First-principles data

| crystal | space group | method | remark | energy relative to the composition-weighted average of Al$_{2}$O$_{3}$ and Ti$_{2}$O$_{3}$ in their R$\bar{3}$c forms [meV atom⁻¹] |
|---|---|---|---|---|
| TiAlO3 | R3c | DFT (LDA) | doubtful: it includes the strain energy of another functional's geometry | 157.7 |